Cu(100) (Fm-3m) deposited on Cu3TaS4(100) (P-43m); r2SCAN+rVV10; shortest film–substrate distance: 2.23 Å; interface dipole (ID): -0.216 eV
Cu(110) (Fm-3m) deposited on CaUO4(10-11) (R-3m); r2SCAN+rVV10 (remark: this method failed a lab check: work of separation); ideal work of separation (W_sep): 1.20 J/m²